DFT results

With r²SCAN+rVV10, we obtain for the reaction Si-F + NH3 → Si-NH2 + HF of one molecule with one Si-F bond in FSG dielectric (SiOF) with [F] = 7 at.% (Si₃₆F₈O₆₈) (at one 1.58 Å bond picked as typical, with the attacked Si bonded to F at 1.58, O at 1.60, O at 1.61 and O at 1.61 Å, and the leaving F to 1 Si, with the molecule beside it, before it reacts) (remark: the glass is a bond-switching model) a Si···F separation of the attacked centre and the leaving atom of 1.59 angstrom, a Si···N separation of the attacked centre and the guest molecule's N of 4.86 angstrom, a N(molecule)–H(transferred) distance of 1.02 angstrom and a distance between the leaving-group fluorine and the transferring hydrogen of 3.84 angstrom.